First-principles data

Crystal & Space group & Theory & Vibrational free energy F_vib at T = 50 K [meV atom⁻¹] & Vibrational free energy F_vib at T = 100 K [meV atom⁻¹] & Vibrational free energy F_vib at T = 200 K [meV atom⁻¹] & Vibrational free energy F_vib at T = 298 K [meV atom⁻¹] & Vibrational free energy F_vib at T = 600 K [meV atom⁻¹] & Vibrational free energy F_vib at T = 1000 K [meV atom⁻¹] \\
\hline
chalcopyrite BeSiAs2 & I-42d, #122 & DFT (r2SCAN) & 56 & 54 & 44 & 24 & -72 & -257 \\
BiCu2O2(PO4) & Pnma & DFT (r2SCAN) & 73 & 71 & 61 & 43 & -45 & -216 \\
LiErP4O12 & C2/c, #15 & DFT (r2SCAN) & 99 & 97 & 90 & 78 & 8 & -134 \\
ordered Mg0.8Zn0.2O & C2/m, #12 & DFT (r2SCAN) & 70 & 69 & 64 & 51 & -22 & -175 \\
BaSi4O9 & P-6c2 & DFT (r2SCAN) & 96 & 95 & 89 & 77 & 10 & -130 \\
U3O8(OH)2 & P-1, #2 & DFT (r2SCAN) & 93 & 90 & 79 & 61 & -30 & -202 \\
ordered Ga0.5Al0.5N & Pmc2_1, #26 & DFT (r2SCAN) & 88 & 88 & 83 & 73 & 10 & -127 \\
SrSe2F10 & C2/c, #15 & r²SCAN+rVV10 & 52 & 49 & 36 & 13 & -93 & -292 \\